| Crystal | Space group | System | Method | Remark | Defect concentration giving Δκ_L/κ_L,0 = −10% at 300 K [cm⁻³] | Defect concentration giving Δκ_L/κ_L,0 = −50% at 300 K [cm⁻³] |
|---|---|---|---|---|---|---|
| zinc-blende InP | F-43m | S on P's site, charge +1, no free-carrier scattering | PBEsol (partly with r2SCAN force constants) + T-matrix and Boltzmann transport | the same calculation in r2SCAN missed its lab check on dopants that give free carriers; the defect's scattering is probably a little low | 2.6e+19 | 4.7e+20 |
| cubic diamond (C) | - | Te on a lattice site, charge state +2, free-carrier scattering neglected | r2SCAN + T-matrix and Boltzmann transport | this method missed its lab check on dopants that give free carriers | 1.1e+18 | 1.7e+19 |